{"compound": "pristine W(110)", "system": "(cyclopentadienyl)tris(dimethylamido)hafnium adsorbed on a full inhibitor layer of trimethylamine (bound by NMe3 → C3H8N* + ½ H2; 3.4 per nm²), less one molecule per cell,, 1.48 nm² supercell", "method": "r2SCAN+rVV10", "remark": "not checked against measurements", "E_ads of the molecule (negative = bound) [eV]": -1.08}
{"compound": "a-Si3N4 surface bearing 4.3 NH2 groups and 4.3 NH groups per nm²", "system": "Mo(CO)6 adsorbed on a full inhibitor layer of butanoic acid (bound by nPrCOOH + NH2* → C4H7O2* + NH3; 4.3 per nm²), less one molecule per cell,, 1.16 nm² supercell", "method": "HSE06-D3(BJ)//r2SCAN+rVV10", "remark": "not checked against measurements; one patch of a glass that a learned potential made; the slab has a lower form", "E_ads of the molecule (negative = bound) [eV]": -0.66}